First-principles data

CoNi2Si6 (space group I4/mmm, No. 139)
functional: DFT-PBEsol
cell volume per atom: 12.7 A^3/atom

HfTiSi2 (space group P21/m, No. 11), (001) biaxial strain, ε = +1.6%
functional: CHGNet 0.3.0 (machine-learned potential)
cell volume per atom: 16.3 A^3/atom

Cu12Sn2SiGe (space group Fmm2, No. 42), (010) biaxial strain, ε = -2%
functional: DFT-PBE
cell volume per atom: 13.5 A^3/atom

Ti3VO8 (space group Cmmm, No. 65), Cmmm starting geometry, form 1
functional: DFT-PBEsol
cell volume per atom: 10.2 A^3/atom